formula, symmetry, case, theory, remark, result
Cu(111) with an adatom, -, "added Cu atom (originally bonded to 3 Cu) carrying 2 hfac, 1.37 nm² cell", r²SCAN+rVV10, a state may be metastable; crowded by its periodic images, Bader charge q of the copper atom 0.72 e; total ligand charge by Bader partitioning -1.68 e; distance the Cu atom is displaced outwards 0.16 Å; minimum Cu-surface bond length 2.42 Å; number of bonds still linking the Cu atom to the surface 3
(110) facet of CuCl, -, "top Cu atom (originally bonded to 3 Cl) carrying 1 CH3COO (the surface has 1 Cl fewer), cell area 1.60 nm²", r²SCAN+rVV10, "the whole slab distorted, so it may not be the real surface", Bader charge q of the copper atom 0.65 e; total ligand charge by Bader partitioning -0.67 e; distance the Cu atom is displaced outwards -0.21 Å; minimum Cu-surface bond length 2.22 Å; number of bonds still linking the Cu atom to the surface 2
clean CuO(111) surface, -, "top Cu atom (originally bonded to 3 O) carrying 1 hfac (the surface has 1 H on its O atoms), cell area 1.39 nm²", r²SCAN+rVV10, r2SCAN+rVV10 distorts this crystal's cell, Bader charge q of the copper atom 1.14 e; total ligand charge by Bader partitioning -0.79 e; distance the Cu atom is displaced outwards 0.12 Å; minimum Cu-surface bond length 1.91 Å; number of bonds still linking the Cu atom to the surface 3
(001) facet of CuCl2, -, "top Cu atom (originally bonded to 4 Cl) carrying 1 NMe3, cell area 1.67 nm²", r²SCAN+rVV10, a lower magnetic state may exist; a state may be metastable, Bader charge q of the copper atom 1.00 e; total ligand charge by Bader partitioning 0.26 e; distance the Cu atom is displaced outwards 1.63 Å; minimum Cu-surface bond length 2.28 Å; number of bonds still linking the Cu atom to the surface 4
gallium monoarsenide, -, Cu_Ga, DFT (r2SCAN), this charge state isn't settled, Bader charge of the Cu atom in charge state 0 0.25 e
B20 ruthenium monosilicide, -, Cu_i, DFT (r2SCAN), -, Bader charge of the Cu atom in charge state +1 -0.94 e; Bader charge of the Cu atom in charge state 0 -0.93 e
3C-SiC, F-43m, interstitial Cu, DFT (r2SCAN), -, Bader charge of the Cu atom in charge state +1 0.33 e
tausonite (strontium titanium trioxide), -, Cu_i, DFT (r2SCAN), -, Bader charge of the Cu atom in charge state +3 1.18 e; Bader charge of the Cu atom in charge state +2 1.02 e; Bader charge of the Cu atom in charge state +1 0.66 e